DFT results

Calculations on Pt3Pb2Se2 (platinum lead selenide) [Pmmn] with r2SCAN+rVV10 yield a magnetic moment per atom of 0.00 μB/atom.
With r2SCAN+rVV10, we obtain for LaCuSiH [P3m1] a magnetic moment per atom of 0.00 μB/atom.